{"compound": "PtAu15", "space_group": "P-6m2", "system": "neutral Au vacancy (site 1 of 5), 32-atom cell, Pt-rich", "method": "PET-OMat-S (machine-learned potential)", "formation energy [eV]": 0.27}